{"compound": "Y4Cd4Al3Ga", "space_group": "Imm2", "method": "r²SCAN", "mean separation ⟨d⟩ between gallium and its 3 closest neighbors [angstrom]": 2.695}